Computed values

Crystal  Space group  Functional  Absorption cross section per unit volume of a small sphere in water from 400 to 700 nm [μm²/μm³]  Absorption cross section per unit volume of a small sphere in water from 700 to 1350 nm [μm²/μm³]
orthorhombic FeNi5  Cmmm  r²SCAN  12  3.8
rhombohedral YTi2Rh4Al  R-3m  r²SCAN  13  4.9